First-principles data

compound & symmetry & case & functional & remark & result \\
\hline
amorphous Al$_{2}$O$_{3}$ with 7.2 OH/nm² & - & Mo(CO)6 adsorbed on a full inhibitor layer of aniline (bound by aniline + OH* → C6H6N* + H2O; 4.5 per nm²), less one molecule per cell,, lateral cell area: 1.11 nm² & transition-state theory on HSE06-D3(BJ)//r²SCAN+rVV10 & not checked against measurements; one patch of a glass that a learned potential made; the slab has a lower form; with estimated vibrations & activation energy for molecular desorption from the Arrhenius equation at 250 °C 0.46 eV; log10 of the rate constant for non-dissociative desorption in s⁻¹ at 150 °C 10.9; log10 of the rate constant for non-dissociative desorption in s⁻¹ at 250 °C 12.0; log10 of the rate constant for non-dissociative desorption in s⁻¹ at 350 °C 12.7 \\
the reaction Mo(PF3)6* → Mo(PF3)5* + PF3* on Si-terminated Mo3Si(110) & - & - & harmonic transition-state theory on rev-vdW-DF2 & this method missed its lab check on barriers; a ligand is bound by another atom than usual & log10 of the site-normalized backward rate constant in s⁻¹ at unit coverages, 300 °C -6.3 \\
heavily Be-doped GaN (P6₃mc) at a doping level of 6.1×10²⁰ cm⁻³ (1.39% of Ga replaced) & - & periodic dopants in the neutral charge state, lattice vectors of the r2SCAN-relaxed undoped host, spin-orbit effects omitted & TASK on r²SCAN geometries & not checked against measurements & E$_{V}$ − E$_{F}$ (undoped host with the same number of holes in jellium) 0.105 eV \\
a-InGaZnO$_{4}$ model prepared by cooling at 3 K/ps & - & O atom (neighbours In at 2.06 Å (which has 6 O), In at 2.07 Å (5 O), In at 2.09 Å (5 O)), melt-quench model no. 2, without defects, 1 eV smearing, energy calibration from the experimental ZnO peak position & r²SCAN with half a core hole & not checked against measurements; a learned potential made the glass & peak absorption cross section at the oxygen K edge (1st peak out of 5) 0.67 Mb; O K-edge absorption cross section at the 2nd of 5 peaks 1.01 Mb; O K-edge absorption cross section at the 3rd of 5 peaks 1.03 Mb; photoabsorption cross-section σ at O K-edge peak 4 of 5 0.61 Mb; photoabsorption cross-section σ at O K-edge peak 5 of 5 0.43 Mb \\
the gas-phase reaction BMe2(SMe) → BMe2 + SMe & - & - & a collision-limit estimate on CCSD(T)//PBE0-D3(BJ) & not checked against measurements & upper-bound log10 k(p→∞) at 200 °C, with k in s⁻¹ -29.8; upper-bound log10 k(p→∞) at 300 °C, with k in s⁻¹ -21.3; upper-bound log10 k(p→∞) at 400 °C, with k in s⁻¹ -15.3 \\
gas-phase reaction CoCp(CO)(NCMe) → CoCp(CO) + MeCN & - & NCMe: acetonitrile & ωB97M-V//PBE0-D3(BJ) & this method missed its lab check; unsure, as CCSD(T) disagrees; a ground state's spin is unsure & ΔH$_{diss}$(298 K) of the bond 34.8 kJ mol⁻¹; ΔG$_{rxn}$ at 298 K and 1 bar -11 kJ mol⁻¹; ΔG$_{rxn}$ at 500 K and 1 bar -44 kJ mol⁻¹; ΔG$_{rxn}$ at 700 K and 1 bar -76 kJ mol⁻¹ \\
(101)[010] symmetric tilt GB of θ-CuAl$_{2}$ with an interstitial F solute & - & Γ = 1/0.92 atoms/nm² & PBEsol & not checked against measurements; a lower structure of the clean boundary exists & minimum segregation energy over all sites, referenced to an interstitial site in bulk CuAl$_{2}$ (negative = attractive) -0.48 eV \\
BN & F-43m & W on B's site, charge +1, 2 unpaired electrons, no free-carrier scattering, 1e20 defects/cm³ & HSE06 (partly with r²SCAN force constants) + T-matrix and Boltzmann transport & the same calculation in r2SCAN missed its lab check on dopants that give free carriers; leaves out scattering by the defect's spin or reorientation; from a small supercell, whose images affect the defect strongly & LTC at 300 K with the defect modelled solely by its mass difference ΔM 333 W m-1 K-1 \\
trisilylamine adsorbed on Si(111), with one CH3 on each top Si atom & - & coverage 0.87 per nm², intact & r²SCAN+rVV10 & not checked against measurements & adsorption energy, defined as E(adsorbate/surface) − E(surface) − E(free adsorbate) -0.38 eV \\
an isolated pair of neutral O and S atoms & - & lowest electronic state found, relative to the separate atoms & scalar-relativistic r²SCAN & not checked against measurements & E$_{int}$ at R = 0.8 Å 65.99 eV; E$_{int}$ at R = 0.9 Å 32.69 eV; E$_{int}$ at R = 1 Å 13.99 eV; E$_{int}$ at R = 1.1 Å 3.708 eV; E$_{int}$ at R = 1.2 Å -1.744 eV; E$_{int}$ at R = 1.3 Å -4.432 eV \\
gaseous WCl5(OMe2) & - & name: pentachloro(dimethyl ether)tungsten & binary-encounter-Bethe (BEB) theory on Hartree-Fock orbitals with an ωB97M-V threshold & not checked against measurements; its ionization threshold is unsure; Hartree-Fock's electronic state may differ from DFT's & total electron ionization cross section at 70 eV 25.7 Å²; total electron ionization cross section at 100 eV 25.1 Å²; total electron ionization cross section at 200 eV 19.9 Å²; total electron ionization cross section at 500 eV 11.7 Å²; total electron ionization cross section at 1000 eV 7.06 Å² \\
TaN (32$\bar{5}$1) twin boundary (WC type) & - & - & r²SCAN + Landauer transport & this method missed its lab check on pure metals' clean boundaries; sensitive to the cell, as the crystal has few channels & RA product 147 fΩ m²; average probability of electron reflection 83.5 %; conductance per area from the Landauer formula 0.005692 ×10¹⁵ S/m² \\